First-principles data

When wurtzite GaN alloyed with Mg and Si at 8.33% and 8.33% of the cation sites, respectively (zero pressure, one Ga40Mg4Si4N48 SQS) is calculated with HSE06 hybrid DFT (remark: not checked against measurements), the longitudinal acoustic velocity along c (open circuit) is 8.27 km/s. When In-substituted wurtzite AlN (8.33% cation-site substitution) ((0001) film, +3% epitaxial strain, one Al44In4N48 SQS supercell) is calculated with DFT (PBEsol) (remark: not checked against measurements), the longitudinal acoustic velocity along c (open circuit) is 9.33 km/s. We ran DFT-LDA on wurtzite AlN with B on 8.33% of the cation sites, with the dopants filling whole columns along c (stress-free, Al44B4N48 cell) and found that its longitudinal acoustic velocity along c (open circuit) is 11.07 km/s. We ran r2SCAN+rVV10 on wurtzite AlN alloyed with Ca and Ge at 16.7% and 16.7% of the cation sites, respectively (zero pressure, one Al32Ca8Ge8N48 SQS) and found that its longitudinal acoustic velocity along c (open circuit) is 9.17 km/s.